First-principles data

* Ge4SeS3 (P-1), interstitial Ag, an ordered alloy: DD-RSH-CAM (remark: a lower state may be missing; this method missed its lab check) q_max (stable charge states) 1 e, minimum stable charge q_min -1 e
* ordered Mg₀.₅Zn₀.₅Se (P4̄m2, No. 115), P dopant on a Se site, alloy with an ordered atomic arrangement: DD-RSH-CAM (remark: a further charge may be stable; this method missed its lab check) q_max (stable charge states) 3 e, minimum stable charge q_min -1 e
* Ga7AlAs8 (F-43m), interstitial Fe, an ordered alloy: HSE06 (remark: a lower state may be missing; a charge may not be stable; a further charge may be stable; this method missed its lab check) q_max (stable charge states) 2 e
* ordered Hf₀.₅Zr₀.₅O₂ (Cmmm, No. 65), Be dopant on a Zr site: DD-RSH-CAM (remark: a further charge may be stable) q_max (stable charge states) 3 e, minimum stable charge q_min -2 e
* Al₇BN₈ (Cm, No. 8), P dopant on a N site, ordered alloy structure, 2a position with a local environment of 1 B and 3 Al, site–neighbour distances averaging 1.83 Å: r2SCAN with HSE06 band edges (remark: a further charge may be stable) q_max (stable charge states) 6 e, minimum stable charge q_min 0.00 e
* ceria (CeO2) (Fm-3m), vanadium (V, which isn't a vacancy) on Ce's site: DD-RSH-CAM (remark: this method missed its lab check) q_max (stable charge states) 2 e, minimum stable charge q_min -1 e
* Zn₂SnO₄ (zinc orthostannate) (P4₁22, No. 91), H at an interstitial site: DD-RSH-CAM (remark: a lower state may be missing; this method missed its lab check) q_max (stable charge states) 1 e, minimum stable charge q_min 0.00 e
* stibnite Sb2S3 (Pnma), Au on Sb's site, on the 4c site with 6 S neighbours at a mean 2.84 Å: HSE06 (remark: a further charge may be stable) q_max (stable charge states) 2 e, minimum stable charge q_min -2 e
* B1 lead sulfide, Cl dopant on a S site: HSE06 (remark: a further charge may be stable; this method missed its lab check) q_max (stable charge states) 1 e, minimum stable charge q_min 0.00 e
* tetragonal hafnium oxide, Ni dopant on a Hf site: DD-RSH-CAM (remark: a further charge may be stable; this method missed its lab check) q_max (stable charge states) 6 e, minimum stable charge q_min -4 e
* Ge4Se3S (P-1), interstitial H, an ordered alloy: HSE06 (remark: a lower state may be missing) q_max (stable charge states) 1 e, minimum stable charge q_min -1 e
* tetragonal perovskite lead titanate, Li dopant on a Pb site: DD-RSH-CAM (remark: a charge may not be stable; a further charge may be stable; this method missed its lab check) q_max (stable charge states) 1 e, minimum stable charge q_min -1 e
* 3R-molybdenum disulfide (R3m, No. 160), Ag dopant on a Mo site: HSE06 q_max (stable charge states) 0.00 e
* PbZrO3 (Pbam), F on O's site, on the 4g site with 2 Zr + 1 Pb neighbours at a mean 2.21 Å: r2SCAN with HSE06 band edges (remark: the carriers may be the host's own; a further charge may be stable; this method missed its lab check) q_max (stable charge states) 1 e, minimum stable charge q_min -1 e
* ordered Ga₀.₅Al₀.₅Sb (P4̄m2, No. 115), Pt dopant on an Al site, alloy with an ordered atomic arrangement: HSE06 (remark: a charge may not be stable) q_max (stable charge states) 1 e, minimum stable charge q_min -2 e
* hexagonal indium nitride, Cd dopant on an In site: DD-RSH-CAM (remark: a further charge may be stable; this method missed its lab check) q_max (stable charge states) 1 e
* Mg3CdTe4 (P-43m), Gd on Mg's site, an ordered alloy: DD-RSH-CAM (remark: the carriers may be the host's own; this method missed its lab check) q_max (stable charge states) 1 e
* alpha-antimony telluride, Ba dopant on a Sb site: r2SCAN+rVV10 with HSE06 band edges (remark: this method missed its lab check) q_max (stable charge states) 0.00 e, minimum stable charge q_min -1 e
* luzonite Ga₀.₇₅Al₀.₂₅As, Cr at an interstitial site, alloy with an ordered atomic arrangement: HSE06 (remark: a lower state may be missing; a charge may not be stable; a further charge may be stable; this method missed its lab check) q_max (stable charge states) 2 e
* rutile magnesium fluoride (P4₂/mnm, No. 136), Pb dopant on a Mg site: DD-RSH-CAM q_max (stable charge states) 2 e, minimum stable charge q_min -2 e
* anatase titanium dioxide (I4₁/amd, No. 141), Y dopant on a Ti site: HSE06 (remark: a charge may not be stable; a further charge may be stable; not checked against measurements) q_max (stable charge states) 2 e
* zinc-blende ZnTe, Au at an interstitial site: HSE06 (remark: a lower state may be missing; this method missed its lab check) q_max (stable charge states) 1 e, minimum stable charge q_min -1 e
* Pb₂ZrTiO₆ (PZT 50/50) (R3m, No. 160), Bi dopant on a Ti site: DD-RSH-CAM (remark: this method missed its lab check) q_max (stable charge states) 1 e, minimum stable charge q_min -1 e
* ordered In₀.₂₅Al₀.₇₅As (P4̄3m, No. 215), Cu dopant on an In site, alloy with an ordered atomic arrangement: HSE06 (remark: this method missed its lab check) q_max (stable charge states) 0.00 e, minimum stable charge q_min -2 e